Formula & Case & Method & Remark & Result \\
\hline
initially bare α-MoO$_3$(010) slab carrying 5.4 adsorbed HF per nm² & simulation cell with a 1.29 nm² cross-section parallel to the surface & r²SCAN+rVV10 & a rebuilt layer, which a real surface needn't reach; the slab may be too thin & mean Bader charge of lifted surface Mo bonded to 5 F from the added atoms, before modification 2.80 e; mean Bader charge after the modification, lifted surface Mo bonded to 5 F of the added atoms 3.04 e \\
initially bare MgO(100), after adsorbing 5.7 HF per nm² & 1.41 nm² cell & r²SCAN+rVV10 & a rebuilt layer, which a real surface needn't reach & avg. Bader partial charge prior to modification, surface O binding 1 added H -1.74 e; mean Bader charge of surface O bonded to 1 added H, after modification -1.48 e; initial mean bond distance to back-bonded Mg neighbours, intact bonds, for surface O that takes up 1 added H 2.106 Å; d$_{bb}$(O–Mg), mean over intact back bonds, after modification, surface O bonded to 1 added H 2.049 Å \\
initially clean m-HfO$_2$(001) with 5.7 HF/nm² adsorbed (rearranged structure) & simulation cell with a 1.05 nm² cross-section parallel to the surface & r²SCAN+rVV10 & a rebuilt layer, which a real surface needn't reach & avg. Bader partial charge prior to modification, surface Hf binding 1 added F 2.65 e; mean Bader charge of surface Hf bonded to 1 added F, after modification 2.74 e; initial mean bond distance to back-bonded O neighbours, intact bonds, for surface Hf that takes up 1 added F 2.096 Å; d$_{bb}$(Hf–O), mean over intact back bonds, after modification, surface Hf bonded to 1 added F 2.123 Å \\
mixed H/Br-terminated Si(110), made from the one-H-per-top-Si-atom surface by replacing 4.8 H per nm² with Br & simulation cell with a 1.25 nm² cross-section parallel to the surface & r²SCAN+rVV10 & - & avg. Bader partial charge prior to modification, surface Si binding 1 added Br 0.67 e; mean Bader charge of surface Si bonded to 1 added Br, after modification 0.46 e; starting mean length of the surviving Si–Si back bonds at surface Si to which 1 added Br will be bonded 2.346 Å; final mean length of surviving Si–Si back bonds at surface Si coordinated by 1 added Br 2.337 Å \\